Calculated properties

## (100)-oriented Si0.5Ge0.5 with a bare surface (tilted dimers, p(2×2) superstructure), surface Ge atom (bonded to 3 Si, and to Zn of the adsorbate; 0.4 Å below the adsorbate-free surface's top heavy atom) beside reacted ZnEt2 (split into C2H5Zn (on Ge) and C2H5 (on Si)), coverage 0.82 per nm²
r2SCAN ΔSCF on r2SCAN+rVV10 geometries results
remark: its lab check passed, but had no case like this; one random arrangement of the alloy; a 3p hole stands in for the 3d one; other products may be lower
core-level Ge 3d5/2 binding energy (from the vacuum level of the adsorbate-free surface, calibrated to one measured line): 33.81 eV
core-level Ge 3d5/2 binding-energy shift (relative to the substrate's own line): -0.11 eV
initial-state part of the Ge 3d5/2 shift (relative to the substrate's own line): -0.19 eV
final-state (screening) part of the Ge 3d5/2 shift (relative to the substrate's own line): 0.08 eV